DFT results

We ran r2SCAN on Ca2ZnGe3 (P6/mmm) and found that its net moment is 0.00 μB/atom. When ScFeCo (Imma) is calculated with PBE, the net moment is 0.91 μB/atom.